Computed values

DFT-PBEsol gives PtTi2ScN (space group No. 140) a volume of 14.1 Å³ per atom.
r²SCAN+rVV10 gives In2Ag2Sb (space group No. 164) a volume of 23.8 Å³ per atom.
PET-OMat-S (machine-learned potential) predicts that Nb2CN (space group No. 141) has a volume of 11.3 Å³ per atom.
DFT-r2SCAN predicts that Bi3Ca2 (space group No. 71) has a volume of 32.4 Å³ per atom.